r²SCAN run on Ba4Nb2WO12 (R3m, No. 160) finished: elastic constant C11 = 232 GPa, elastic constant C12 = 77.8 GPa, elastic constant C13 = 66.3 GPa, elastic constant C33 = 182 GPa, elastic constant C44 = 50.3 GPa, elastic constant C14 = 15.1 GPa
r²SCAN run on VIr2Al8 (Immm, No. 71) finished: elastic constant C11 = 304 GPa, elastic constant C12 = 78.8 GPa, elastic constant C13 = 108 GPa, elastic constant C22 = 256 GPa, elastic constant C23 = 88.9 GPa, elastic constant C33 = 263 GPa
r²SCAN run on Rh2AuAl8 (C2/m) finished: elastic constant C46 = 6.5 GPa
r²SCAN run on Y5Mg13Cu5 (Cmcm, No. 63) finished: elastic constant C11 = 65.5 GPa, elastic constant C12 = 53.1 GPa, elastic constant C13 = 47.0 GPa, elastic constant C22 = 73.5 GPa, elastic constant C23 = 27.4 GPa, elastic constant C33 = 83.1 GPa
r²SCAN+rVV10 run on Sm(IO3)3·2H2O (P-1, No. 2) finished: elastic constant C24 = 2.6 GPa, elastic constant C25 = -0.8 GPa, elastic constant C26 = -1.4 GPa, elastic constant C34 = -7.3 GPa, elastic constant C35 = 4.4 GPa, elastic constant C36 = -5.2 GPa
r²SCAN+rVV10 run on α-PbO2-type CaCl2 finished: elastic constant C11 = 40.6 GPa, elastic constant C12 = 30.4 GPa, elastic constant C13 = 27.3 GPa, elastic constant C22 = 47.5 GPa, elastic constant C23 = 24.1 GPa, elastic constant C33 = 52.5 GPa
r²SCAN+rVV10 run on BiRuO5 (P1, No. 1) finished: elastic constant C24 = -0.9 GPa, elastic constant C25 = -0.1 GPa, elastic constant C26 = 15.8 GPa, elastic constant C34 = 1.0 GPa, elastic constant C35 = 1.7 GPa, elastic constant C36 = 3.8 GPa
r²SCAN+rVV10 run on Ba2CuAuP2 (P-6m2, No. 187) finished: elastic constant C11 = 123 GPa, elastic constant C12 = 42.6 GPa, elastic constant C13 = 44.2 GPa, elastic constant C33 = 98.5 GPa, elastic constant C44 = 38.0 GPa
r²SCAN run on Hf3Zr2Co2 (C2/m, No. 12) finished: elastic constant C46 = 2.0 GPa
r²SCAN run on monoclinic CuF2 (P2_1/c, No. 14) finished: elastic constant C11 = 111 GPa, elastic constant C12 = 67.3 GPa, elastic constant C13 = 74.3 GPa, elastic constant C22 = 108 GPa, elastic constant C23 = 82.3 GPa, elastic constant C33 = 127 GPa
r²SCAN+rVV10 run on TiGeSe3 (P-1, No. 2) finished: elastic constant C24 = -0.6 GPa, elastic constant C25 = -4.6 GPa, elastic constant C26 = -3.2 GPa, elastic constant C34 = 0.3 GPa, elastic constant C35 = -0.2 GPa, elastic constant C36 = -0.4 GPa
r²SCAN+rVV10 run on BaCaCdAs2 (Cmc21) finished: elastic constant C44 = 24.5 GPa, elastic constant C55 = 30.8 GPa, elastic constant C66 = 43.7 GPa